Calculations on tetragonal Ta8CoNi3 in P422 with DFT (PBE) yield a density of states N(E) averaged over approximately EF ± 0.4 eV of 0.932 states/eV per atom and an alloy formation enthalpy from the I4/mcm parent compounds Ta2Co and Ta2Ni of -1.214 meV per atom. With r2SCAN meta-GGA, we obtain for a neutral Al vacancy in tetragonal PtCuAl4 in I422 (24 atoms/cell) a density of states N(E) averaged over approximately EF ± 0.4 eV of 0.353 states/eV per atom.